First-principles data

With r²SCAN, we obtain for Mn₃Al₅ in I4/mmm an enthalpy of formation of -0.28 eV per atom.
Calculations on LaFe4Si2 in R-3m with r²SCAN yield an enthalpy of formation of -0.33 eV per atom.
With r²SCAN, we obtain for Pt₂MnIn in I4/mmm an enthalpy of formation of -0.64 eV per atom.
With r²SCAN, we obtain for GaAl4N5 in I-4 an enthalpy of formation of -1.42 eV per atom.
Calculations on CuRu₂OI₆ in C2/m with r2SCAN+rVV10 yield an enthalpy of formation of -0.21 eV per atom.
With r2SCAN+rVV10, we obtain for Rh₂GeS₅ in Pnnm an enthalpy of formation of -0.39 eV per atom.
Calculations on Sn2VO3(BO3) in P21/c with r2SCAN+rVV10 yield an enthalpy of formation of -2.15 eV per atom.
With r2SCAN+rVV10, we obtain for Sn₂SiO₄ in P4₂/mbc an enthalpy of formation of -2.00 eV per atom.
Calculations on TlPr₂MnTe₅ in C2/m with r²SCAN yield an enthalpy of formation of -1.15 eV per atom.
Calculations on BaTeSe₂ in P4̄2₁m with r2SCAN+rVV10 yield an enthalpy of formation of -1.28 eV per atom.
Calculations on BiSbS in P3̄m1 with r2SCAN+rVV10 yield an enthalpy of formation of -0.22 eV per atom.
With r²SCAN, we obtain for TlYbZnCl7 in P-1 an enthalpy of formation of -1.64 eV per atom.
Calculations on B₁₃O₆S₉ in P3 with r2SCAN+rVV10 yield an enthalpy of formation of -1.20 eV per atom.
Calculations on Zr₄PtB₆ in Cmmm with r²SCAN yield an enthalpy of formation of -1.02 eV per atom.
With r2SCAN+U, we obtain for MgNi2O4 in I41/amd an enthalpy of formation of -1.56 eV per atom.
With r2SCAN+rVV10, we obtain for ZrSn₂O₄ in P2₁/c an enthalpy of formation of -2.39 eV per atom.
With r²SCAN, we obtain for HfAsN₃ in Pmn2₁ an enthalpy of formation of -0.49 eV per atom.
Calculations on Tc₄Os₃Al in P1̄ with r²SCAN yield an enthalpy of formation of -0.17 eV per atom.
With r2SCAN+rVV10, we obtain for Fr₄SrCdPo₄ in I222 an enthalpy of formation of -1.07 eV per atom.
With r²SCAN, we obtain for NbVO₅ in P4₂/m an enthalpy of formation of -2.55 eV per atom.
Calculations on LiGa₂AsS₂ in I4̄m2 with r²SCAN yield an enthalpy of formation of -0.91 eV per atom.
Calculations on WRuIr₂Pt in P2₁/m with r²SCAN yield an enthalpy of formation of -0.28 eV per atom.
Calculations on Sc2ZrFe4Ru2Sb3 in I4/mmm with GGA-PBEsol yield an enthalpy of formation of -0.38 eV per atom.
Calculations on MgGaIrO₅ in P1̄ with r²SCAN yield an enthalpy of formation of -1.71 eV per atom.